Calculated properties

La3Th4Ga3 in P-1 by r2SCAN meta-GGA => net magnetization 0.0 μB per atom
monoclinic BiRuO4 in P2_1/c, No. 14 by r2SCAN meta-GGA => net magnetization 0.0 μB per atom
rhombohedral FeRhO3 in R-3, No. 148 by r²SCAN+U => net magnetization 0.0 μB per atom
cubic Y3Ni2Al3O12 in Ia-3d, No. 230 by r2SCAN meta-GGA => net magnetization 0.3 μB per atom
monoclinic NiZr2O5 in P2/m, No. 10 by r²SCAN+U => net magnetization 0.0 μB per atom
tetragonal ScCoPdIn in P4/nmm, No. 129 by r2SCAN meta-GGA (remark: the magnetic order is undecided) => net magnetization 0.0 μB per atom
BaVSe4 in R-3c by r2SCAN meta-GGA => net magnetization 0.0 μB per atom
rhombohedral Ba4Ti3Si(BO3)8 in R-3c, No. 167 by r²SCAN+rVV10 => net magnetization 0.0 μB per atom
monoclinic CsSr4YAs4 in Cc, No. 9 by r2SCAN meta-GGA => net magnetization 0.0 μB per atom
orthorhombic Pt3HgCd2 in Cmcm, No. 63 by r2SCAN meta-GGA => net magnetization 0.0 μB per atom
MnIr2O5 in Pmn21 by r²SCAN+U => net magnetization 0.0 μB per atom
K2OsNbO6 in Fm-3m by r²SCAN+rVV10 => net magnetization 0.0 μB per atom